DFT results

Task: estimate the LAK on r2SCAN geometries result for an In atom (bonded to 6 O; 2.63 Å from the defect) at interstitial H (charge -1; as a hydroxyl; nearest metals Zn at 2.4 Å, Zn at 2.5 Å, Zn at 2.6 Å, In at 2.6 Å and Ga at 2.8 Å) in amorphous-phase InGaZnO4 (remark: such values missed their lab check, which had only other elements; a learned potential made the glass; it may ionize in a larger cell; metals trap two of the electrons, and in HSE06 such forms are almost never as stable as charge +1).
Answer: indium-115 quadrupolar coupling C_Q 184 MHz